Computed values

Within LAK on r2SCAN geometries, a Zn atom (bonded to 5 O; 2.53 Å from the defect) at interstitial H (charge -1; as H on metal; nearest metals Ga at 1.6 Å, Zn at 1.8 Å, Zn at 2.5 Å, Ga at 2.6 Å and Zn at 2.7 Å) in a-InGaZnO$_4$ cooled at a rate of 3 × 10¹² K/s (remark: such values missed their lab check; a learned potential made the glass; usually not the lowest form at this charge) is found to have a quadrupole coupling C_Q of ⁶⁷Zn of 17.6 MHz.